Calculated properties

Task: estimate the r2SCAN + Landauer transport result for the W dopant at a twin boundary on the (21-31) plane of hcp ruthenium (substitutional (Ru replaced), solute loading 3.21 atoms per nm²) (remark: this method missed its lab check on pure metals' clean boundaries; may not be converged).
Answer: additional specific resistance due to the solute 0.079 fΩ m², specific resistance (resistance × area) 0.847 fΩ m², 1 − T̄ (T̄ = mean electron transmission probability) 56.2 % and area-normalized Landauer conductance 0.6636 ×10¹⁵ S/m²

Q: What does PBEsol + Landauer transport give for Cu_Ru at the Σ5(310)[001] STGB in RuAl (CsCl structure) (1.18 solute atoms/nm²) (remark: the same calculation in r2SCAN missed its lab check on pure metals' clean boundaries; the solute hardly binds there; the solute's site lies off the boundary plane; may not be converged)?
A: The additional specific resistance due to the solute is -0.22 fΩ m², the specific resistance (resistance × area) is 2.02 fΩ m², the 1 − T̄ (T̄ = mean electron transmission probability) is 72.6 % and the area-normalized Landauer conductance is 0.3593 ×10¹⁵ S/m².

Task: estimate the r2SCAN + Landauer transport result for Cl replacing Ni at a (110) twin boundary in NiSi (MnP-type) (1.47 solute atoms/nm²) (remark: this method missed its lab check on pure metals' clean boundaries).
Answer: additional specific resistance due to the solute 0.48 fΩ m², specific resistance (resistance × area) 1.64 fΩ m², 1 − T̄ (T̄ = mean electron transmission probability) 49.9 % and area-normalized Landauer conductance 0.3035 ×10¹⁵ S/m²

Task: estimate the r2SCAN + Landauer transport result for Si at the Σ11 [1-10] symmetric tilt grain boundary with (113) boundary plane in fcc Cu (substitutional (Cu replaced), solute loading 4.72 atoms per nm²) (remark: this method missed its lab check on pure metals' clean boundaries; may not be converged).
Answer: additional specific resistance due to the solute 0.191 fΩ m², specific resistance (resistance × area) 0.256 fΩ m², 1 − T̄ (T̄ = mean electron transmission probability) 22.5 % and area-normalized Landauer conductance 0.8791 ×10¹⁵ S/m²

Q: What does LAK + Landauer transport give for F at the Σ7(321)[-111] symmetric tilt GB in bcc Mo (interstitial, 5.38 solute atoms/nm²) (remark: the same calculation in r2SCAN missed its lab check on pure metals' clean boundaries; may not be converged)?
A: The additional specific resistance due to the solute is 0.375 fΩ m², the specific resistance (resistance × area) is 1.18 fΩ m², the 1 − T̄ (T̄ = mean electron transmission probability) is 57.4 % and the area-normalized Landauer conductance is 0.4880 ×10¹⁵ S/m².

Q: What does LAK + Landauer transport give for fluorine at the Σ3 (111) coherent twin boundary with a [1-10] tilt axis in fcc rhodium (substitutional (Rh replaced), solute loading 5.33 atoms per nm²) (remark: the same calculation in r2SCAN missed its lab check on pure metals' clean boundaries; may not be converged)?
A: The additional specific resistance due to the solute is 0.407 fΩ m², the specific resistance (resistance × area) is 0.475 fΩ m², the 1 − T̄ (T̄ = mean electron transmission probability) is 51.4 % and the area-normalized Landauer conductance is 1.083 ×10¹⁵ S/m².

Q: What does r2SCAN + Landauer transport give for P at the Σ9 (221)[1-10] symmetric tilt boundary in face-centred cubic Ir (interstitial, 2.25 solute atoms/nm²) (remark: this method missed its lab check on pure metals' clean boundaries; may not be converged)?
A: The additional specific resistance due to the solute is 0.064 fΩ m², the specific resistance (resistance × area) is 0.698 fΩ m², the 1 − T̄ (T̄ = mean electron transmission probability) is 57.8 % and the area-normalized Landauer conductance is 0.8276 ×10¹⁵ S/m².

Task: estimate the PBEsol + Landauer transport result for titanium on the Al sublattice at the Σ3 (112)[1-10] symmetric tilt grain boundary in NiAl with the CsCl structure (4.98 solute atoms/nm²) (remark: the same calculation in r2SCAN missed its lab check on pure metals' clean boundaries; may not be converged).
Answer: additional specific resistance due to the solute 0.505 fΩ m², specific resistance (resistance × area) 0.786 fΩ m², 1 − T̄ (T̄ = mean electron transmission probability) 45.2 % and area-normalized Landauer conductance 0.5756 ×10¹⁵ S/m²

Q: What does r2SCAN + Landauer transport give for Si substituting for Al at the (101)[010] symmetric tilt grain boundary in θ-CuAl2 (1.08 solute atoms per nm²) (remark: this method missed its lab check on pure metals' clean boundaries; a lower structure of the clean boundary exists; may not be converged)?
A: The additional specific resistance due to the solute is 0.033 fΩ m², the specific resistance (resistance × area) is 0.701 fΩ m², the 1 − T̄ (T̄ = mean electron transmission probability) is 40.6 % and the area-normalized Landauer conductance is 0.5795 ×10¹⁵ S/m².

Q: What does r2SCAN + Landauer transport give for Si substituting for Ti at the asymmetric 82° grain boundary (-1 3 -2)/(-1 0 1) in C54 TiSi2 (lowest arrangement found, 2.48 antisite atoms per nm², with a the shortest axis and c the longest) (remark: this method missed its lab check on pure metals' clean boundaries; includes any change in the boundary's own structure)?
A: The additional specific resistance due to the solute is 0.22 fΩ m².